Computed values

compound  space group  theory  result
Li5Mn6O12  P1  r²SCAN+U  average partial charge on lithium by Bader partitioning 0.91 e; average partial charge on manganese by Bader partitioning 1.81 e; average partial charge on oxygen by Bader partitioning -1.28 e
CoIrCl6  P1  r²SCAN+U+rVV10  average partial charge on cobalt by Bader partitioning 1.26 e; average partial charge on iridium by Bader partitioning 1.21 e; average partial charge on chlorine by Bader partitioning -0.41 e
KLiSeCl6  P312  r²SCAN+rVV10  average partial charge on potassium by Bader partitioning 0.87 e; average partial charge on lithium by Bader partitioning 0.91 e; average partial charge on selenium by Bader partitioning 1.31 e; average partial charge on chlorine by Bader partitioning -0.52 e
Mg6CoIn2 intermetallic  P-62m, hexagonal  r²SCAN  average partial charge on magnesium by Bader partitioning 1.41 e; average partial charge on cobalt by Bader partitioning -4.00 e; average partial charge on indium by Bader partitioning -2.22 e
Cs2 S6 Sb2 Sn1  P-3, trigonal  r²SCAN+rVV10  average partial charge on cesium by Bader partitioning 0.82 e; average partial charge on tin by Bader partitioning 1.70 e; average partial charge on antimony by Bader partitioning 1.16 e; average partial charge on sulfur by Bader partitioning -0.94 e
CsFe2F6 (cesium iron fluoride)  C2/m, monoclinic  r²SCAN+U  average partial charge on cesium by Bader partitioning 0.95 e; average partial charge on iron by Bader partitioning 1.89 e; average partial charge on fluorine by Bader partitioning -0.79 e
Li2AcInS4  I-42m  r²SCAN  average partial charge on lithium by Bader partitioning 0.89 e; average partial charge on indium by Bader partitioning 1.34 e; average partial charge on actinium by Bader partitioning 2.13 e; average partial charge on sulfur by Bader partitioning -1.31 e
Y2Rh6C (yttrium rhodium carbide)  Fm-3m, cubic  r²SCAN  average partial charge on yttrium by Bader partitioning 1.69 e; average partial charge on rhodium by Bader partitioning -0.45 e; average partial charge on carbon by Bader partitioning -0.69 e